{"compound": "ZrCoSi", "space_group": "Pnma", "system": "(010) surface, 3.8 Å film", "method": "r2SCAN+rVV10", "density of states within about 0.2 eV of the Fermi level [states/eV per atom]": 1.012}
{"compound": "TaNbMo₄P₆", "space_group": "P6̄m2", "system": "neutral point defect Mo_{Ta}, 48-atom cell", "method": "LDA", "density of states within about 0.4 eV of the Fermi level [states/eV per atom]": 0.441}
{"compound": "Fe₇GaAl₄(101̄0) surface", "space_group": "P3̄m1", "system": "10.5 Å film", "method": "HSE06", "density of states within about 0.2 eV of the Fermi level [states/eV per atom]": 0.266, "spin polarisation near the Fermi level [%]": -0.15, "largest spin moment on one atom [μB]": 3.181}
{"compound": "rock-salt CdS", "system": "point defect Ru_{Cd}, 1 in 27", "method": "optB88-vdW", "remark": "doubtful: the moment doesn't fit the electron count, so bands are partly filled on this k-mesh", "net spin moment of the cell [μB]": 0.747, "largest spin moment on one atom [μB]": 0.503}